Computed values

At the r2SCAN+rVV10 level, H2O adsorbed on a full inhibitor layer of butylphosphonic acid (bound by BuPO3H2 + OH* → PC4H10O3* + H2O; 0.7 per nm²) on model SiOCH: methylated a-SiO<sub>2</sub>, 2.8 Si-CH<sub>3</sub> nm⁻², 1.4 OH nm⁻² (A = 1.45 nm² per cell) (remark: one patch of a glass that a learned potential made; the slab may have a lower form) shows a change in the cell's dipole moment on adsorption (positive if its positive end points outward) of -0.34 e Å, a zero-point correction to the adsorption energy of 0.10 eV and a harmonic entropy of adsorption (250 °C, 1 bar) of -140 J/(mol K).